According to r²SCAN, a pair made of a magnesium substitutional on silicon and an interstitial fluorine atom in 4H-silicon carbide (4H polytype, charge 0, Cs symmetry, atom: the defect's Mg, with 1 F, 4 C and 3 Si as neighbours) has a single-atom (Einstein) wavenumber (stiffest axis, with all other atoms held) of 519 cm-1, a single-atom (Einstein) wavenumber (middle axis, with all other atoms held) of 468 cm-1 and a single-atom (Einstein) wavenumber (softest axis, with all other atoms held) of 355 cm-1.